First-principles data

Task: estimate the HSE06@PBE result for a (110) slab of zinc-blende AlP (9.7 Å slab).
Answer: electron affinity 4.45 eV

Task: estimate the PBE+D3(BJ) result for a (110) slab of cubic Mg2Si (4.5 Å slab).
Answer: electron affinity 3.22 eV

Task: estimate the SCAN result for an isolated sheet of MoSSe [P-3m1] (2-layer slab).
Answer: electron affinity 4.67 eV

Task: estimate the DFT-PBE result for a (001) slab of monoclinic ZrO2 [P2_1/c] (8.0 Å slab).
Answer: electron affinity 3.21 eV
When ZrO2 (phase not stated) is measured, the electron affinity is 2.07 eV.

Task: estimate the PBEsol+D3(BJ) result for the (11-20) surface of InBP2 [R3m] (3.6 Å film).
Answer: electron affinity 4.06 eV

Task: estimate the DFT-PBEsol result for an isolated sheet of In2Ga2Se3Te (remark: doubtful).
Answer: electron affinity 4.14 eV

Q: What does DFT (LDA) give for an isolated sheet of WS2?
A: The electron affinity is 3.95 eV.

Q: What does DFT-PBEsol give for a (010) slab of TiO2 [Pnma] (3.8 Å slab)?
A: The electron affinity is 4.35 eV.
In experiments on TiO2 (rutile, P42/mnm), the electron affinity is 3.9 eV (approximate).

Task: estimate the DFT-PBE result for a (100) slab of In3NPAs [Imm2] (4.0 Å slab).
Answer: electron affinity 4.15 eV

Q: What does DFT-HSE06 give for an isolated sheet of MgSbSe3 [R-3] (1-layer-thick film)?
A: The electron affinity is 4.59 eV.

Q: What does DFT-PBE give for the (11-20) surface of Hg2Zn2Se2TeS [R3m] (6.4 Å film)?
A: The electron affinity is 4.37 eV.

Q: What does HSE03 give for a (11-20) film of AlBN2 (about 7 Å thick ({110} on the underlying cubic axes), with Sb for the outermost Al)?
A: The electron affinity is 2.60 eV.

Q: What does DFT-HSE06 give for the (010) surface of ScAlN2 [C2/m] (4.5 Å film)?
A: The electron affinity is 2.97 eV.

Task: estimate the PBE+rVV10L result for a (110) slab of TiSnS4 [Imma] (5.1 Å slab).
Answer: electron affinity 5.19 eV

Q: What does DFT-PBEsol give for the (11-20) surface of CdSiCTe [P3m1] (3.9 Å film)?
A: The electron affinity is 3.84 eV.

Task: estimate the HSE06@PBE result for the (100) surface of LiBeP [P4/nmm] (9.0 Å film).
Answer: electron affinity 2.79 eV